Nb6VPt (I4/mmm), neutral V vacancy, 32-atom cell by hybrid DFT (HSE06) => average DOS within approximately ±0.4 eV of the Fermi level 0.721 states/eV per atom